According to OFR2, Cu2In2SiGeSe8 [C2] (remark: doubtful: it includes the strain energy of another functional's geometry) has a ΔH_mix relative to CuInSiSe₄ (I4̄) and CuInGeSe₄ (I4̄) of 1.404 meV/atom.